{"compound": "H/β-Ga2O3(010) (reconstructed, no other adsorbates, H coverage 7.3 nm⁻²)", "system": "1.37 nm² slab cell", "method": "r2SCAN+rVV10", "remark": "a rebuilt layer, which a real surface needn't reach; from a provisional projection", "average O-Ga back-bond ICOHP before surface modification (bonds that stay intact, surface O that receives 1 added H) [eV]": -6.16, "average O-Ga back-bond ICOHP after surface modification (unbroken bonds, surface O with 1 added H) [eV]": -5.07}
{"compound": "bare GaAs(110) following chlorine adsorption, 13.3 × 10¹⁴ cm⁻² Cl added", "system": "1.35 nm² slab cell", "method": "r2SCAN+rVV10", "remark": "a rebuilt layer, which a real surface needn't reach; from a provisional projection", "average As-Ga back-bond ICOHP before surface modification (bonds that stay intact, surface As that receives 1 added Cl) [eV]": -4.64, "average As-Ga back-bond ICOHP after surface modification (unbroken bonds, surface As with 1 added Cl) [eV]": -4.54}